First-principles data

When Si2Cl6* → SiCl2SiCl3* + Cl* on Co/Si-terminated CoSi(100) with 3.4 preadsorbed CO per nm² (supercell area of 1.17 nm²) is calculated with harmonic transition-state theory on rev-vdW-DF2 (remark: this method missed its lab check on clean surfaces' barriers; may be too fast, as any rise to the separated fragments isn't counted), the log10 k_fwd (s⁻¹) at 200 °C is 11.6, the log10 k_fwd (s⁻¹) at 300 °C is 11.8 and the log10 k_fwd (s⁻¹) at 400 °C is 11.9.
We ran r2SCAN on dissolved Be in TiC (space group Fm-3m) (rich limits set by the pure elements or spontaneous vacancies, ignoring other compounds) (remark: this method missed its lab check; this route is in doubt) and found that its Q (V_Ti mechanism, equilibrium, Ti-rich, from the most stable site) is 10.40 eV and its equilibrium activation energy Q for diffusion via Ti vacancies in the C-rich limit, measured from its lowest-energy site is 8.70 eV.
We ran HISS on a near-interface O vacancy complexed with 2 H atoms at Al2O3/In0.5Ga0.5As(110) (on the amorphous Al2O3 side, 0.3 Å from interface 1 between Al2O3 and the top (110) face of In0.5Ga0.5As) (remark: one site in one model; shallow levels aren't counted; includes a wider rearrangement of the stack) and found that its stable charge state for EF from EV to EC in In0.5Ga0.5As is 2 e.
When an F atom (bonded to C; one of 6 alike) of intact adsorbed hexafluoroacetylacetone (enol) on a-InGaZnO4 with OH coverage of 6.9 nm⁻² (coverage = 0.86/nm2) is calculated with PBEsol ΔSCF on r²SCAN+rVV10 geometries (remark: not checked against measurements; one small patch, and a learned potential made the glass; the surface is metastable, as it has a lower form; at best metastable, as a reacted form is lower; a bond of the surface opens), the core-level F 1s binding-energy shift relative to F bonded to C in gaseous Hhfac, a mean over 6 such atoms is -1.40 eV.